Cr₄Ti₅Si₃O₂₀ (C2) by r2SCAN+U → modulus of rigidity 81 GPa, Young's modulus (Y) 207 GPa
magnesium zinc gallium nitride (MgZn₂GaN₃) (R3m) by r2SCAN meta-GGA → modulus of rigidity 64 GPa, Young's modulus (Y) 167 GPa
iron nickel carbide (Fe₃Ni₃C) (Pbcm) by DFT (PBEsol) → modulus of rigidity 57 GPa, Young's modulus (Y) 157 GPa
rhodium titanium nitride (RhTi₄N₃) (R3̄m) by r2SCAN meta-GGA → modulus of rigidity 102.7 GPa, Young's modulus (Y) 271 GPa
paramelaconite (Cu₄O₃) by r2SCAN+U → modulus of rigidity 21 GPa, Young's modulus (Y) 61 GPa
TiMo3B8 (R3m) by r2SCAN meta-GGA → modulus of rigidity 224 GPa, Young's modulus (Y) 538 GPa
Ti₄ON₃ (Pm3̄m) by r2SCAN meta-GGA → modulus of rigidity 177 GPa, Young's modulus (Y) 440 GPa
intermetallic MnFe₂Pd (Immm) by r2SCAN meta-GGA → modulus of rigidity 70 GPa, Young's modulus (Y) 183 GPa
silver zinc indium selenide (AgZn₂InSe₄) (Pc) by r2SCAN+rVV10 → modulus of rigidity 20 GPa, Young's modulus (Y) 53 GPa
copper nickel oxide (CuNiO₃) (R3c) by r2SCAN meta-GGA → modulus of rigidity 100 GPa, Young's modulus (Y) 261 GPa
pyrite-type RuTe₂ by r2SCAN meta-GGA → modulus of rigidity 85 GPa, Young's modulus (Y) 207 GPa
ZnSnSb2 (P-42c) by r2SCAN+rVV10 → modulus of rigidity 27 GPa, Young's modulus (Y) 68 GPa
Tm₄Se₃S₃ (I2₁3) by r2SCAN meta-GGA → modulus of rigidity 29 GPa, Young's modulus (Y) 75 GPa
intermetallic FeRh₃Al₄ (Im3̄m) by r2SCAN meta-GGA → modulus of rigidity 124 GPa, Young's modulus (Y) 308 GPa
copper zinc oxide (CuZnO₂) (Pna2₁) by r2SCAN+U → modulus of rigidity 37 GPa, Young's modulus (Y) 100 GPa
chromium vanadium oxide (CrVO₄) (Cc) by r2SCAN+U → modulus of rigidity 79 GPa, Young's modulus (Y) 201 GPa